Computed values

crystal  symmetry  system  method  remark  result
Ru(0001) with no preadsorbed species  -  band of the up-and-down vibration of H bonded to three Ru (one mode per cell) at the reacting site after the step N2H4 → NHNH2* + H* (N2H4 dissociates at a bond to H), supercell cross-section 1.0 nm²  r2SCAN+rVV10  such values missed their lab check in r2SCAN+rVV10; the product may have lower forms  harm. freq. 1124 1/cm; harmonic frequency of the deuterated isotopologue (D replacing H) 795 1/cm
Si  -  interstitial F next to a substitutional Te atom (F$_\text{i}$–Te$_\text{Si}$), most stable geometry for each charge state  DD-r2SCAN  -  min eig(P$_{ij}$), elastic dipole tensor, q = +1, E$_F$ − E$_{VBM}$ = 0 (positive for expansion) 13.2 eV; intermediate principal value of the elastic dipole tensor (positive = expansive) for charge state +1, Fermi level at the VBM 13.2 eV; P$_1$ in the +1 charge state for E$_F$ = E$_v$ (elastic dipole principal values ordered P$_1$ ≥ P$_2$ ≥ P$_3$, positive for dilatation of the crystal) 14.1 eV
rock salt Al0.83Sc0.17N with compensating vacancies on 2.08% of the cation sites and compensating vacancies on 2.08% of the N sites  -  relaxed lattice parameters and positions (zero stress), one Al$_{39}$Sc$_8$N$_{47}$ SQS, no configurational averaging  r2SCAN  -  unit-cell parameter a 4.141 Å
gas-phase dissociation Hhfac → hfac + H  -  parent molecule: hexafluoroacetylacetone (enol), hfac: the neutral radical of the hexafluoroacetylacetonato ligand  PBE0-D3(BJ)//ωB97X-D3(BJ)  not checked against measurements  bond dissociation energy (BDE) at 0 K 4.14 eV
c-BN  -  interstitial C (C$_\text{i}$), charge state +1, 1 unpaired electron, free-carrier scattering neglected, defect concentration 1 × 10²⁰ cm⁻³  r2SCAN + T-matrix and Boltzmann transport  this method missed its lab check on dopants that give free carriers; the defect's scattering is probably a little low; leaves out scattering by the defect's spin or reorientation  lattice thermal conductivity κ$_L$ at room temperature with the defect modeled as a massless force-constant perturbation 407 W/(m·K)
In-Ga-Zn oxide (amorphous, 5:1:6 metal atomic ratio)  -  H atom (neighbours In at 1.86 Å (which has 5 O), Zn at 1.87 Å (4 O); nearest O at 2.33 and 2.53 Å) at interstitial H (charge -1; as H on metal; nearest metals In at 1.9 Å, Zn at 1.9 Å, Zn at 2.4 Å, In at 2.5 Å and Ga at 3.2 Å)  r2SCAN  such values missed their lab check, which had only other elements; a learned potential made the glass; usually not the lowest form at this charge  electric quadrupole coupling constant C_Q of the ²H nucleus 0.051 MHz; quadrupole asymmetry parameter η 0.20
LiPtGa$_2$  Fm$\bar{3}$m  r2SCAN-relaxed structure  r2SCAN  -  ballistic-limit conductance per cross-sectional area, current crossing the (001) plane 0.683 ×10¹⁵ S/m²; ballistic-limit conductance per cross-sectional area, current crossing the (110) plane 0.669 ×10¹⁵ S/m²; ballistic-limit conductance per cross-sectional area, current crossing the (111) plane 0.697 ×10¹⁵ S/m²
amorphous In-Zn oxide (In:Zn = 1:1)  -  O atom (bonded to 2 In and 2 Zn at 1.95 to 2.21 Å), defect-free, quenched sample 1  r2SCAN  such values missed their lab check; a learned potential made the glass  ¹⁷O quadrupolar coupling constant C_Q 1.26 MHz; quadrupole asymmetry parameter η 0.43